{"compound": "ordered InTe₀.₂₅Se₀.₂₅S₀.₅", "space_group": "R3m, #160", "system": "[11̄00]–[0001] shear strain: +3.38%", "method": "PBE+D3(BJ)", "remark": "doubtful: the gap is so narrow that the bands may be inverted", "mean electron mass [electron masses]": 0.09}
{"compound": "In₂AgLiSe₄", "space_group": "I4̄, #82", "method": "r2SCAN+D3(BJ)", "theoretical band gap [eV]": 1.32}
{"compound": "marcasite-type RuSb2", "space_group": "Pnnm", "method": "PBE", "remark": "without LO-TO splitting", "top optical phonon [cm⁻¹]": 233}
{"compound": "Ga3AlN4", "space_group": "Pm", "system": "-1.2% uniaxial strain along [010]", "method": "vdW-DF-C09", "mean electron mass [electron masses]": 0.21}
{"compound": "NiAs-type CrTe", "space_group": "P6₃/mmc, #194", "system": "-3% (0001) biaxial strain", "method": "r²SCAN", "density of states within about 0.2 eV of the Fermi level [states/eV per atom]": 0.467, "mean Fermi velocity [10⁵ m/s]": 4.197, "spin polarisation near the Fermi level [%]": 35.80, "largest spin moment on one atom [μB]": 3.718, "measured": "unstrained CrTe (NiAs type, P63/mmc): ordered moment 2.45 μB (for Cr)"}
{"compound": "NiPt", "space_group": "R-3m", "method": "r²SCAN", "net moment [μB per atom]": 0.56, "measured": "NiPt (disordered, Fm-3m): saturation moment per atom 0.25 μB (disordered, vibrating sample magnetometer)"}
{"compound": "B20 RuSi", "system": "at 6 GPa", "method": "r²SCAN", "lowest optical phonon at the zone centre (negative if imaginary) [cm⁻¹]": 169.3}
{"compound": "Sn₃ZrS₈", "space_group": "R3̄m, #166", "method": "PET-OMAD-S (machine-learned potential)", "volume [Å³ per atom]": 23.0}